{"formula": "Y3Pt4Ge2", "sg": "C2/m", "xc": "DFT-r2SCAN", "interband ε2 (0.5 eV)": 63, "interband ε2 (0.75 eV)": 52, "interband ε2 (1 eV)": 38, "interband ε2 (1.25 eV)": 32, "interband ε2 (1.5 eV)": 20, "interband ε2 (2 eV)": 11}
{"formula": "CsLiZrSe₃", "sg": "P2₁/m", "xc": "r2SCAN+rVV10", "nearest neighbours (Li–Se) [Å]": 2.49, "nearest neighbours (Zr–Se) [Å]": 2.60, "nearest neighbours (Cs–Se) [Å]": 3.56}